Hf2In2N (space group R-3m), at 4 GPa; DFT-r2SCAN; frequency of the lowest Γ-point optical mode (negative values denote imaginary frequencies) 58.26 cm⁻¹